DFT results

## TlGeTe2 (C2/m)
r2SCAN+rVV10 results
mass per unit volume: 6.38 g/cc
energy relative to the most stable decomposition products: 44 meV atom⁻¹
cohesion energy: 3.01 eV/atom
density of states at the Fermi level: 0.03 per eV per atom